Calculated properties

At the HSE06 level, In4GaScAs6 [Pmm2] shows a computed smallest direct gap of 1.042 eV. According to r2SCAN, C4H9NO2Se [P-1] (at 6 GPa) has a computed smallest direct gap of 3.832 eV. According to M06-SX, trigonal Cd2Zn4Se3Te3 [P3m1] has a computed smallest direct gap of 1.034 eV. According to HSE06, hexagonal LiTaTe2 [P6_3/mmc] has a computed smallest direct gap of 1.238 eV and a hole mass (harmonic mean over directions) of 0.718 m_e.